DFT (r2SCAN) predicts that Ni2In2Ga in Immm has an absorption cross section per unit volume of a small sphere in water from 400 to 700 nm of 14 μm²/μm³ and an absorption cross section per unit volume of a small sphere in water from 700 to 1350 nm of 6.2 μm²/μm³.

DFT (r2SCAN) gives Mg3Pt4Ga4 in Immm, No. 71 an absorption cross section per unit volume of a small sphere in water from 400 to 700 nm of 22 μm²/μm³ and an absorption cross section per unit volume of a small sphere in water from 700 to 1350 nm of 3.7 μm²/μm³.

DFT (r2SCAN) predicts that CaAu2Sb in Fm-3m, No. 225 has an absorption cross section per unit volume of a small sphere in water from 400 to 700 nm of 21 μm²/μm³ and an absorption cross section per unit volume of a small sphere in water from 700 to 1350 nm of 3.9 μm²/μm³.

DFT (r2SCAN) gives Ca2Pt2Sn3 in C2/m, No. 12 an absorption cross section per unit volume of a small sphere in water from 400 to 700 nm of 20 μm²/μm³ and an absorption cross section per unit volume of a small sphere in water from 700 to 1350 nm of 5.9 μm²/μm³.

DFT (r2SCAN) gives DyNiGe2 in Cmcm, No. 63 an absorption cross section per unit volume of a small sphere in water from 400 to 700 nm of 15 μm²/μm³ and an absorption cross section per unit volume of a small sphere in water from 700 to 1350 nm of 6.7 μm²/μm³.

DFT (r2SCAN) predicts that Y3NbPt12 in P4/mmm, No. 123 has an absorption cross section per unit volume of a small sphere in water from 400 to 700 nm of 8.0 μm²/μm³ and an absorption cross section per unit volume of a small sphere in water from 700 to 1350 nm of 2.9 μm²/μm³.

DFT (r2SCAN) predicts that MgTi2Pd4Zn in R-3m, No. 166 has an absorption cross section per unit volume of a small sphere in water from 400 to 700 nm of 18 μm²/μm³ and an absorption cross section per unit volume of a small sphere in water from 700 to 1350 nm of 7.1 μm²/μm³.

DFT (r2SCAN) predicts that HfAgAu2 in Fm-3m, No. 225 has an absorption cross section per unit volume of a small sphere in water from 400 to 700 nm of 29 μm²/μm³ and an absorption cross section per unit volume of a small sphere in water from 700 to 1350 nm of 3.3 μm²/μm³.

DFT (r2SCAN) predicts that YAg in Pm-3m has an absorption cross section per unit volume of a small sphere in water from 400 to 700 nm of 34 μm²/μm³ and an absorption cross section per unit volume of a small sphere in water from 700 to 1350 nm of 7.5 μm²/μm³.

DFT (r2SCAN) gives Ti2Co2Pd in P4/mbm, No. 127 an absorption cross section per unit volume of a small sphere in water from 400 to 700 nm of 9.6 μm²/μm³ and an absorption cross section per unit volume of a small sphere in water from 700 to 1350 nm of 4.0 μm²/μm³.

DFT (r2SCAN) predicts that Y2TaNbGe2 in P-4m2, No. 115 has an absorption cross section per unit volume of a small sphere in water from 400 to 700 nm of 12 μm²/μm³ and an absorption cross section per unit volume of a small sphere in water from 700 to 1350 nm of 5.1 μm²/μm³.

DFT (r2SCAN) gives ErCo3Si2 in Imma, No. 74 an absorption cross section per unit volume of a small sphere in water from 400 to 700 nm of 16 μm²/μm³ and an absorption cross section per unit volume of a small sphere in water from 700 to 1350 nm of 5.3 μm²/μm³.

DFT (r2SCAN) predicts that KBaAu2H6 in C2/c, No. 15 has an absorption cross section per unit volume of a small sphere in water from 400 to 700 nm of 10 μm²/μm³ and an absorption cross section per unit volume of a small sphere in water from 700 to 1350 nm of 20 μm²/μm³.

DFT (r2SCAN) predicts that VGa12Al6 in R-3 has an absorption cross section per unit volume of a small sphere in water from 400 to 700 nm of 6.6 μm²/μm³ and an absorption cross section per unit volume of a small sphere in water from 700 to 1350 nm of 2.1 μm²/μm³.

DFT (r2SCAN) gives CaF2-type CoSi2 an absorption cross section per unit volume of a small sphere in water from 400 to 700 nm of 16 μm²/μm³ and an absorption cross section per unit volume of a small sphere in water from 700 to 1350 nm of 12 μm²/μm³.

DFT (r2SCAN) predicts that ScRhIrSi2 in I-4m2, No. 119 has an absorption cross section per unit volume of a small sphere in water from 400 to 700 nm of 18 μm²/μm³ and an absorption cross section per unit volume of a small sphere in water from 700 to 1350 nm of 5.1 μm²/μm³.